{"compound": "4H-SiC", "system": "nearest-neighbor P_{C}–Sc_{Si} pair", "method": "r²SCAN", "association energy (positive if bound) for (P_{C}-Sc_{Si})• formed from P_{C}• + Sc_{Si}× [eV]": 0.40, "association energy (positive if bound) for (P_{C}-Sc_{Si})× formed from P_{C}• + Sc_{Si}′ [eV]": 0.57}
{"compound": "MgO", "system": "P interstitial migration, q=+3", "method": "CCSD(T) embedded in RPA+", "remark": "this method missed its lab check", "migration energy for three-dimensional diffusion [eV]": 1.94}
{"compound": "monoclinic HfO2", "space_group": "P21/c", "system": "La on Hf's site next to Ta on Hf's site", "method": "HSE", "remark": "the host may rearrange around La_Hf–Ta_Hf(+2)", "magnetic moment (q = +2) [μB]": 2}
{"compound": "kesterite AgCuZnSnSe₄", "system": "Ni_{Sn} center", "method": "r²SCAN+rVV10 with HSE06 band edges", "remark": "further charges may be stable", "acceptor ionization energy (0/-1) [eV]": 0.31, "E_CBM - E(0/-1) [eV]": 0.48}